Computed values

According to DFT-PBEsol, Ga<sub>4</sub>As<sub>3</sub>P (#8) (biaxial ε<sub>∥</sub> = -3%, (001) plane) has a distance from Ga to its farthest first-shell neighbor of 2.439 Å and an out-of-plane strain normal to (001) of 2.162 %.
According to DFT-PBE, InGaN<sub>2</sub> (#31) (biaxial ε<sub>∥</sub> = +1%, (001) plane) has a distance from Ga to its farthest first-shell neighbor of 2.038 Å and an out-of-plane strain normal to (001) of -0.626 %.
According to DFT-PBEsol, GaSb3SeTe5 (Imm2) (+1% uniaxial strain along [010]) has a distance from Ga to its farthest first-shell neighbor of 3.095 Å and an avg. transverse strain ε<sub>T</sub> of -0.173 %.
According to DFT-PBEsol, Ga (#64) (+1.6% uniaxial strain parallel to [010]) has a distance from Ga to its farthest first-shell neighbor of 2.774 Å and an avg. transverse strain ε<sub>T</sub> of -0.319 %.
At the DFT-PBEsol level, GaAlN2 (Pm) (+0.75% biaxial strain in the (100) plane) shows a distance from Ga to its farthest first-shell neighbor of 2.121 Å and an out-of-plane strain normal to (100) of -0.341 %.
According to DFT-PBE, InGa<sub>3</sub>Al<sub>2</sub>N<sub>6</sub> (#8) (biaxial ε<sub>∥</sub> = -1%, (001) plane) has a distance from Ga to its farthest first-shell neighbor of 2.016 Å and an out-of-plane strain normal to (001) of 0.745 %.
According to DFT-r2SCAN, Ga2Al3Sb5 (Imm2) (-1.5% biaxial strain in the (100) plane) has a distance from Ga to its farthest first-shell neighbor of 2.655 Å and an out-of-plane strain normal to (100) of 0.917 %.
According to DFT-PBE, In<sub>3</sub>GaAlSb<sub>5</sub> (#8) (+1.5% uniaxial strain parallel to [100]) has a distance from Ga to its farthest first-shell neighbor of 2.736 Å and an avg. transverse strain ε<sub>T</sub> of -0.323 %.
According to DFT-PBE, Sc<sub>2</sub>GaN<sub>3</sub> (#71) (under 10 GPa pressure) has a distance from Ga to its farthest first-shell neighbor of 2.219 Å and a relative volume change of -4.520 %.
At the DFT-PBEsol level, BaCaGa<sub>4</sub>O<sub>8</sub> (#44) shows a distance from Ga to its farthest first-shell neighbor of 1.852 Å.
At the PBE+D3(BJ) level, GaNbS<sub>4</sub> (#10) (biaxial ε<sub>∥</sub> = -0.5%, (100) plane) shows a distance from Ga to its farthest first-shell neighbor of 2.639 Å and an out-of-plane strain normal to (100) of 0.255 %.
According to DFT-PBE, GaInAsSb (#25) (-1% uniaxial strain parallel to [010]) has a distance from Ga to its farthest first-shell neighbor of 2.671 Å and an avg. transverse strain ε<sub>T</sub> of 0.241 %.
At the DFT-PBEsol level, Na<sub>2</sub>CoGaO<sub>4</sub> (#12) (+2.4% uniaxial strain parallel to [010]) shows a distance from Ga to its farthest first-shell neighbor of 2.026 Å and an avg. transverse strain ε<sub>T</sub> of -0.528 %.
According to DFT-PBEsol, Cd4CuGaO6 (P2/m) (at 1.5 GPa) has a distance from Ga to its farthest first-shell neighbor of 1.917 Å and a relative volume change of -1.580 %.
According to DFT-r2SCAN, InGaAs2 (Aem2) (-1.5% uniaxial strain along [001]) has a distance from Ga to its farthest first-shell neighbor of 2.493 Å and an avg. transverse strain ε<sub>T</sub> of 0.500 %.
According to DFT-PBE, Sc<sub>4</sub>Ga<sub>3</sub>BN<sub>8</sub> (#6) (under 6 GPa pressure) has a distance from Ga to its farthest first-shell neighbor of 2.096 Å and a relative volume change of -3.933 %.
At the DFT-PBE level, In2GaAlAs4 (Pm) (+2% biaxial strain in the (001) plane) shows a distance from Ga to its farthest first-shell neighbor of 2.585 Å and an out-of-plane strain normal to (001) of -1.285 %.
According to DFT-r2SCAN, Ga<sub>2</sub>Al<sub>2</sub>SiO<sub>8</sub> (#8) (biaxial ε<sub>∥</sub> = +0.75%, (001) plane) has a distance from Ga to its farthest first-shell neighbor of 2.157 Å and an out-of-plane strain normal to (001) of -0.461 %.
According to DFT-PBEsol, Mg<sub>4</sub>CuGaO<sub>6</sub> (#10) (under 8 GPa pressure) has a distance from Ga to its farthest first-shell neighbor of 1.909 Å and a relative volume change of -4.999 %.
At the DFT-PBEsol level, TaNi3Cu3Ga (Pmmm) (-1.6% uniaxial strain along [100]) shows a distance from Ga to its farthest first-shell neighbor of 2.641 Å.
At the DFT-PBE level, Ga<sub>3</sub>As<sub>2</sub>Sb (#8) (+0.8% uniaxial strain parallel to [001]) shows a distance from Ga to its farthest first-shell neighbor of 2.672 Å and an avg. transverse strain ε<sub>T</sub> of -0.180 %.
At the DFT-PBE level, Ag<sub>6</sub>GaBi (#25) shows a distance from Ga to its farthest first-shell neighbor of 3.164 Å.
According to DFT-PBE, In<sub>2</sub>GaAl<sub>3</sub>N<sub>6</sub> (#8) (biaxial ε<sub>∥</sub> = -1.2%, (001) plane) has a distance from Ga to its farthest first-shell neighbor of 2.038 Å and an out-of-plane strain normal to (001) of 0.920 %.
According to DFT-PBE, Ga<sub>5</sub>AlN<sub>4</sub>P<sub>2</sub> (#8) (biaxial ε<sub>∥</sub> = -2%, (001) plane) has a distance from Ga to its farthest first-shell neighbor of 2.323 Å and an out-of-plane strain normal to (001) of 1.458 %.